## InTlSe (C2/m, No. 12), (100) facet, 10.8 Å film
LDA results
remark: doubtful: it includes the strain energy of another functional's geometry
γ_surf: 0.36 J m⁻²

## Al4Rh5Zr (P4/mmm, No. 123)
r2SCAN+SOC results
mean atomic volume: 14.1 Å³ per atom

## PtIr6Fe (P4/mmm, No. 123), point defect V_Fe[0], 32-atom cell
r²SCAN results
average outward displacement of the defect's nearest neighbors: -0.022 angstrom
maximum atomic displacement in the host lattice: 0.030 angstrom

## Ho2CN2O2 (P-3m1), Lu substituting for Ho, 1 in 8
SOGGA results
remark: doubtful: it includes the strain energy of another functional's geometry
ΔE_sub: -0.41 eV

## Pb4SSe3 (C2/m, No. 12), (010) facet, 10.7 Å film
r²SCAN results
calculated VBM–CBM gap: 0.52 eV

## AuK2Sb (Cmcm, No. 63), point defect Au_K[0], 32-atom cell, from the pure elements
N12 results
remark: doubtful: it includes the strain energy of another functional's geometry
E_f: 0.48 eV

## W2GeSi3 (P2_1/m, No. 11), (001) facet, 7.9 Å film
HSE03+SOC results
WF: 4.84 eV

## W4Ti2CN5 (P3m1, No. 156), point defect Cl_C, 1 in 4
r²SCAN results
unit-cell parameter a: 2.885 angstrom
lattice parameter c: 17.05 angstrom
⟨d⟩ from the doped site to its 6 NNs: 2.300 angstrom
relative change in mean atomic volume: 1.462 %

## Al2GaLa2Ge (P-6m2, No. 187), (11-20) facet, 4.3 Å film
r2SCAN+SOC results
remark: doubtful: it includes the strain energy of another functional's geometry
γ_surf: 1.21 J m⁻²

## In5Se (Cm, No. 8), (010) facet, 3.8 Å film
MACE-MPA-0 (machine-learned potential) results
remark: doubtful: the cells may differ in a second way, such as a distortion that only some of them made, so their differences needn't come from the stated change
γ_surf: 0.31 J m⁻²

## Ni3CuO4 (Fmmm, No. 69)
r²SCAN results
density of states N(E) averaged over approximately EF ± 0.4 eV: 0.427 states/eV per atom
mixing enthalpy with respect to P42/mmc CuO and P42/mmc NiO: -0.202 meV atom⁻¹

## NiCo3SiGe (Pmn2_1, No. 31), point defect Ni_Co[0] (next to 5 Co, 3 Ge, 3 Ni and 2 Si), 24-atom cell
r²SCAN results
density of states N(E) averaged over approximately EF ± 0.4 eV: 0.536 states/eV per atom
spin polarisation of the electronic states near the Fermi level: -29.25 %
net spin magnetic moment per cell: 10.45 μB
largest local magnetic moment (spin contribution): 1.208 μB

## CdLiRbS2 (C2/m, No. 12), (010) facet, 6.3 Å film
HSE results
γ_surf: 0.43 J m⁻²

## Cs2TeCl4I2 (I4/mmm, No. 139)
LDA results
calculated VBM–CBM gap: 1.86 eV

## IrPbNaH6 (F-43m, No. 216), point defect Sb_Pb, 1 in 4
HSE results
calculated largest spacing between adjacent energy levels near the Fermi level: 1.421 eV
calculated E_gap (HOMO-LUMO): 0.744 eV
net spin magnetic moment per cell: 1 μB
largest local magnetic moment (spin contribution): 0.215 μB

## BiScO3 (P-1, No. 2)
GGA-PBEsol results
calculated largest spacing between adjacent energy levels near the Fermi level: 2.196 eV
calculated E_gap (HOMO-LUMO): 2.196 eV

## Sn2TiS2Se4 (Cm, No. 8), point defect P_Se (site 1 of 4), 1 in 12
HSE06+D3(BJ) results
calculated largest spacing between adjacent energy levels near the Fermi level: 0.625 eV
calculated E_gap (HOMO-LUMO): 0.000 eV

## SiC (Cm, No. 8), point defect P_Si (site 7 of 7), 7.14% P
GFN1-xTB (tight binding) results
density of states N(E) averaged over approximately EF ± 0.4 eV: 0.104 states/eV per atom

## Zr4RuRh3 (Amm2)
HSE results
formation energy: -0.98 eV atom⁻¹

## AlAu (P4/nmm, No. 129), (100) facet, 10.6 Å film
rMS-RPBEl results
remark: doubtful: it includes the strain energy of another functional's geometry
γ_surf: 1.10 J m⁻²

## MoNbHf4C4N2 (C2, No. 5)
PET-MAD-S 1.6 (machine-learned potential) results
polycrystalline shear wave velocity: 3.510 km s⁻¹
Debye characteristic temperature from elastic data: 513.8 K

## TiZrSi4 (Pmma, No. 51)
LDA results
calculated VBM–CBM gap: 0.00 eV

## uraninite (UO2), point defect V_O[0], 24-atom cell
GGA-PBEsol results
average outward displacement of the defect's nearest neighbors: 0.025 angstrom
maximum atomic displacement in the host lattice: 0.080 angstrom

## Ta6Ni7 (R-3m), (10-11) surface, 8.2 Å film
HISS results
calculated VBM–CBM gap: 0.00 eV